Simulation summary

Formula; Symmetry; System; Functional; Result
Ru3Ir2NiAl2; -; film, in (110) orientation,, about 8 Å thick, orientation given in the ordered crystal's axes, with gallium in place of the outermost aluminum; DFT (PBEsol); "⟨d_NN⟩ 2.512 Å; distance between the outermost atomic planes 6.275 Å; first-neighbor distance from a substitutional site to the film's host atoms 2.482 Å"
Cd5S3SeTe; Imm2; (100) surface, 4.3 Å film; hybrid DFT (HSE06); "⟨d_NN⟩ 2.502 Å; film thickness (nucleus to nucleus) 6.378 Å; shortest interatomic contact 2.448 Å"
PtCuAl (11-20) surface; P-3m1, trigonal; thickness t = 8.5 Å; DFT (r2SCAN); "⟨d_NN⟩ 2.523 Å; film thickness (nucleus to nucleus) 6.372 Å; shortest interatomic contact 2.441 Å"
AuIn4Sb (11-20) surface; R-3m, rhombohedral; thickness t = 4.6 Å; DFT (r2SCAN); "⟨d_NN⟩ 2.882 Å; film thickness (nucleus to nucleus) 3.235 Å; shortest interatomic contact 2.741 Å"
polonium (Po); Pm-3m, cubic; (001) facet, thickness t = 9.9 Å; DFT (r2SCAN); "⟨d_NN⟩ 3.189 Å; film thickness (nucleus to nucleus) 6.378 Å; shortest interatomic contact 3.189 Å"
Sc3HfC2Sb2 (11-20) surface; P3m1, trigonal; thickness t = 6.7 Å; DFT (r2SCAN); "⟨d_NN⟩ 2.329 Å; film thickness (nucleus to nucleus) 5.790 Å; shortest interatomic contact 2.118 Å"
Cr2Rh2C (10-11) surface; R-3m, rhombohedral; thickness t = 9.3 Å; DFT (PBEsol); "⟨d_NN⟩ 2.173 Å; film thickness (nucleus to nucleus) 8.431 Å; shortest interatomic contact 1.917 Å"
Fe2CoNi4 (110) surface; I4/mmm, tetragonal; thickness t = 8.7 Å; DFT (r2SCAN); "⟨d_NN⟩ 2.432 Å; film thickness (nucleus to nucleus) 7.126 Å; shortest interatomic contact 2.408 Å"